Simulation summary

Crystal; Symmetry; Theory; Remark; Top optical phonon [cm⁻¹]
SnCdSSe; Pmm2; PET-OMat-S (machine-learned potential); without LO-TO splitting; 208